Crystal  Space group  Case  Theory  net magnetic moment μ [Bohr magnetons per atom]
CoAg₂Cu(100) surface  Ama2, orthorhombic  film 6.5 angstroms in thickness  DFT-PBEsol  0.39
Ru  -  (10-10)-cut slab, about 9 Å thick, with nickel in place of the outermost ruthenium  DFT-PBE  0.03
Co2Cu2Al  Imm2  (110) surface, 8.3 Å film  rVV10  0.54
FeCo2Pd3  Cm  -  WC  1.27
α-Co₂Si  -  -  DFT-PBEsol  0.14
TiNbN₂  P-6m2, hexagonal  -  DFT-PBE  0.18
CrBr₃  -  2D sheet  WC  0.75
Fe2Cu4PtNi  Amm2  -  DFT-r2SCAN  0.92
CrCl3  -  sheet  revPBE  0.75
Ge2RhVTe6  -  sheet  DFT-PBE  0.20
TiCo(110) surface  Pm-3m, cubic  film 12.5 angstroms in thickness  DFT-PBEsol  0.18
alpha-MoCl3  C2/m  -  DFT (LDA)  0.11
Fe3Co2Pt  P4/mmm  (110) surface, 7.8 Å film  DFT-r2SCAN  2.21
MnCoNi₂(110) surface  F-43m, cubic  film 4.0 angstroms in thickness  DFT-PBEsol  1.74
NbMn  -  (010)-cut slab, roughly 11 Å in thickness, a {110} face of the cubic parent, outermost manganese substituted with chromium  DFT-PBEsol  0.12
Ni(111) surface  Fm-3m, cubic  film 9.9 angstroms in thickness  DFT-PBE  0.64
VPBr  P63mc  -  PBE+D3(BJ)  0.15
MnNiS₂(10-10) surface  R-3m, rhombohedral  film 3.8 angstroms in thickness  DFT (LDA)  0.33
TiTaRuCo  P4mm, tetragonal  -  DFT-PBEsol  0.33
Cr₃Te₂Se  P-6m2, hexagonal  -  DFT-PBEsol  1.97
LaMnCoGe  R3m, rhombohedral  -  DFT (LDA)  0.63
NiFe  P-6m2  (11-20) surface, 7.4 Å film  RPBE  1.70
Ba₂MnCoO₆  P-3m1, trigonal  -  WC  0.20
NiWO₄  P2/c, monoclinic  -  DFT-PBEsol  0.33